Simulation summary

formula; case; theory; result
m-HfO₂; point defect Si_Hf, neutral charge state, relaxed off-site Si configuration; r²SCAN; "distance from Si to O (the nearest O among the neighbors of Si and of its starting site) 1.64 Å; stretching force constant between Si and O (the nearest O among the neighbors of Si and of its starting site) 20.0 eV/Å²; distance from Si to O (the 2nd nearest O among the neighbors of Si and of its starting site) 1.67 Å; stretching force constant between Si and O (the 2nd nearest O among the neighbors of Si and of its starting site) 16.9 eV/Å²; distance from Si to O (the 3rd nearest O among the neighbors of Si and of its starting site) 1.71 Å; stretching force constant between Si and O (the 3rd nearest O among the neighbors of Si and of its starting site) 11.8 eV/Å²"
corundum (Al₂O₃); point defect Si_O, charge state +4, Si relaxed off-center, resembling an interstitial–vacancy pair; r²SCAN; "distance from Si to O (the 2 nearest O among the neighbors of Si and of its starting site) 1.63 Å; stretching force constant between Si and O (the 2 nearest O among the neighbors of Si and of its starting site) 25.8 eV/Å²; distance from Si to Al (the 2 nearest Al among the neighbors of Si and of its starting site) 2.74 Å; stretching force constant between Si and Al (the 2 nearest Al among the neighbors of Si and of its starting site) 3.2 eV/Å²; distance from Si to Al (the 3rd to 4th nearest Al among the neighbors of Si and of its starting site) 2.90 Å; stretching force constant between Si and Al (the 3rd to 4th nearest Al among the neighbors of Si and of its starting site) 3.8 eV/Å²"